{"compound": "zirconium titanium indium nitride (ZrTiInN)", "space_group": "P-3m1, trigonal", "system": "(01-11) slab", "method": "r²SCAN", "surface energy [J/m²]": 1.54}
{"compound": "intermetallic TiFe14Ga", "space_group": "Cmmm, orthorhombic", "method": "r²SCAN", "bulk modulus [GPa]": 159}
{"compound": "titanium zinc oxide (Ti3Zn2O)", "space_group": "P4132, cubic", "method": "r2SCAN+rVV10", "density [g/cm³]": 6.17, "energy above competing phases [meV/atom]": -8, "cohesive energy [eV/atom]": 4.67, "states at Fermi level [per eV per atom]": 0.70}
{"compound": "Ca4AgIn12", "space_group": "Im-3m", "method": "r²SCAN", "formation energy [eV per atom]": -0.38}
{"compound": "intermetallic CoNi (011)", "space_group": "Pmma, orthorhombic", "method": "r²SCAN", "work function [eV]": 4.77}
{"compound": "gadolinium ruthenium boride (GdRu2B2)", "space_group": "Fddd, orthorhombic", "system": "(111) slab", "method": "RPBE", "adsorption energy of H by RPBE [eV]": -0.76, "adsorption energy of CO by RPBE [eV]": -2.255, "adsorption energy of H less that of CO by RPBE [eV]": 1.50}
{"compound": "inverse spinel NiFe2O4 (013)", "space_group": "Imma, orthorhombic", "method": "r²SCAN", "surface energy [J/m²]": 1.57}
{"compound": "orthorhombic CaBi2Ta2O9", "method": "DD-r2SCANH with spin-orbit coupling", "computed band gap [eV]": 4.66}
{"compound": "titanium selenide (Ti3Se4)", "space_group": "P63/m, hexagonal", "method": "r²SCAN", "formation energy [eV per atom]": -1.37}
{"compound": "bismuth indium telluride (Bi3InTe4)", "space_group": "Pm, monoclinic", "method": "r2SCAN+rVV10", "volume [Å³ per atom]": 33.9}
{"compound": "GeSiS4", "space_group": "I-4", "method": "HSE", "computed least direct gap [eV]": 3.79}
{"compound": "intermetallic TmCuAl (0001)", "space_group": "P-62m, hexagonal", "method": "r²SCAN", "surface energy [J/m²]": 1.66}